Crystal & Case & Method & Remark & NQCC C_Q for ¹⁷O [MHz] \\
\hline
amorphous InGaZnO4 of low density (5.53 g/cm³) & O atom (bonded to 1 In and 2 Ga; 2.79 Å from the defect) at interstitial H (charge -1; as a hydroxyl; nearest metals Zn at 2.5 Å, Ga at 2.6 Å, In at 2.7 Å, Zn at 2.8 Å and Ga at 3.0 Å) & LAK on r2SCAN geometries & such values missed their lab check; a learned potential made the glass; the structure isn't a minimum in HSE06; metals trap two of the electrons, and in HSE06 such forms are almost never as stable as charge +1; includes a lasting rearrangement of the glass & 6.31 \\